Simulation summary

4H-zinc sulfide, Re on the Zn site (site 2 of 2), 1 in every 16 substituted | WC | net spin moment of the cell: 0.959 μB | largest spin moment on one atom: 0.347 μB